LaCdB$_5$O$_{10}$ [P2$_1$/c] was studied in r2SCAN meta-GGA, where its mean atomic volume equals 9.8 Å^3/atom.
Within r2SCAN meta-GGA, LiAl$_5$O$_2$N$_4$ [Pmc2$_1$] is found to have a ΔE$_f$ of -2.06 eV per atom.
Tl$_3$InSn$_3$O$_{12}$ [P-1] was studied in HSEsol, where its net magnetization equals 0.00 μB/atom.
Within r2SCAN+U, the (010) surface of double perovskite La$_2$MgMnO$_6$ is found to have a surface formation energy of 1.46 J m⁻².
Sc$_5$Te$_6$Se$_2$ [C2/m] was studied in GGA-PBEsol, where its net magnetization equals 0.00 μB/atom.
Within r2SCAN meta-GGA, Li3Pr3W2O12 [Ia-3d] is found to have a D$_{calc}$ of 6.72 g/cm³ and a ΔE vs. competing phases of -21 meV atom⁻¹.
Within r2SCAN+rVV10, pyrite-type palladium diarsenide is found to have a net magnetization of 0.00 μB/atom.
Cs$_5$Rb$_{10}$Cu$_{15}$SbO$_4$(AsO$_4$)$_9$ [Cm] was studied in HSE06 hybrid DFT, where its bandgap calculated with spin–orbit coupling (SOC) equals 1.41 eV.
The (001) surface of LiTlBa$_2$Te$_3$ [Cmce] was studied in r2SCAN+rVV10, where its E$_{vac}$ − E$_{VBM}$ equals 4.04 eV.
Cs$_2$AgVSe$_4$ [Fddd] was studied in HSE06 hybrid DFT, where its calculated minimum direct energy gap equals 2.23 eV and its bandgap calculated with spin–orbit coupling (SOC) equals 1.99 eV.
Within r2SCAN meta-GGA, MgGa$_2$GeP$_4$ [I-4] is found to have a ΔE$_f$ of -0.43 eV per atom.
The (001) surface of CaCe$_3$Co$_4$Si$_4$ [P4mm] was studied in RPBE, where its ΔE_N (RPBE) equals -1.17 eV.
ordered Hf$_{0.25}$Zr$_{0.75}$O$_2$ [P-1] was studied in r2SCAN meta-GGA, where its mean atomic volume equals 11.7 Å^3/atom.
V$_3$F$_{14}$ [P2$_1$/c] was studied in r2SCAN+rVV10, where its shear modulus equals 7 GPa and its Young's modulus equals 17 GPa.
HfTa$_2$O$_7$ [Pnna] was studied in r2SCAN meta-GGA, where its calculated band gap E$_g$ equals 3.45 eV.
Within r2SCAN+rVV10, CsBO2 [Pnma] is found to have a shear modulus of 13 GPa and a Young's modulus of 36 GPa.
Experimentally, V2O5 (Pmmn) has a bulk modulus of 50 GPa. α-vanadia [Pmmn] was studied in r2SCAN+rVV10, where its K$_0$ equals 79 GPa.
Within HSE06 hybrid DFT, LiCu$_3$Ge$_2$O$_6$ [C2/m] is found to have a calculated band gap E$_g$ of 2.48 eV.
Measurements on Ta0.5Hf0.5C (alloy, rock salt, Fm-3m) find a density of 13.6 g/cm³ (X-ray diffraction). HfTaC$_2$ [Fd-3m] was studied in r2SCAN meta-GGA, where its D$_{calc}$ equals 13.58 g/cm³, its ΔE vs. competing phases equals -14 meV atom⁻¹, its cohesive energy equals 8.32 eV per atom and its density of states at the Fermi level equals 0.27 per eV per atom.
When ZnTiO3 (R-3) is measured, the density is 5.12 g/cm³ (298 K). Within r2SCAN+U+rVV10, ilmenite-type ZnTiO3 [R-3] is found to have a D$_{calc}$ of 5.23 g/cm³ and a ΔE vs. competing phases of -1 meV atom⁻¹.
Within HSE06 hybrid DFT, AgNb3Se6 [Cmc21] is found to have a calculated band gap E$_g$ of 0.00 eV.
Within r2SCAN+rVV10, Cs$_2$C$_{14}$Te$_3$ [P-1] is found to have a K$_0$ of 58 GPa.
hexagonal strontium nickelate was studied in r2SCAN+rVV10, where its ΔE$_f$ equals -2.00 eV per atom.
Within an optimally tuned hybrid (PBE-based), ordered Mg$_{0.5}$Zn$_{0.5}$Al$_2$O$_4$ [R-3m] is found to have a tuned fraction of short-range exact exchange of 37.1 % and a Wannier spread Ω of the orbital used for tuning of 0.83 Å².
CaPbFeGaO$_5$ [P2$_1$2$_1$2$_1$] was studied in r2SCAN+U, where its ΔE$_f$ equals -2.09 eV per atom.
The (0001) surface of strontium orthoarsenate [R-3m] was studied in r2SCAN meta-GGA, where its surface formation energy equals 0.69 J m⁻².
Within r2SCAN+rVV10, Cu$_2$GeTeSe$_2$ [Cc] is found to have a K$_0$ of 67 GPa.
Within r2SCAN meta-GGA, the (100) surface of copper strontium tin selenide [Ama2] is found to have a surface formation energy of 0.46 J m⁻².
TeSO5 [P-1] was studied in r2SCAN+D4, where its K$_0$ equals 44 GPa.
CaPbBi$_2$Mn$_4$Al$_2$O$_{16}$ [Pm] was studied in r2SCAN+U+rVV10, where its shear modulus equals 53 GPa and its Young's modulus equals 136 GPa.
Within r2SCAN meta-GGA, the (10-10) surface of Sc6As5Se [P-6m2] is found to have a r2SCAN energy change on adsorption of NH$_3$ without dissociation of -1.31 eV.
When GeNb3S6 (2H-NbS2 superstructure, hexagonal) is measured, the density is 4.64 g/cm³ (calculated from lattice parameters, X-ray). Within r2SCAN meta-GGA, GeNb$_3$S$_6$ [P6$_3$/mcm] is found to have a D$_{calc}$ of 4.56 g/cm³, a ΔE vs. competing phases of -15 meV atom⁻¹, a cohesive energy of 5.21 eV per atom and a density of states at the Fermi level of 0.29 per eV per atom.